Simulation summary

crystal & symmetry & case & functional & CBM depth below vacuum [eV] \\
\hline
Al$_4$As$_3$F$_3$ & Cm, monoclinic & (0 1 0) facet, slab thickness = 7.9 Å & DFT (PBE) & 3.79 \\
Li2TaSbO6 & R-3 & (11-20) surface, 10.3 Å film & HSE06@PBE & 4.36 \\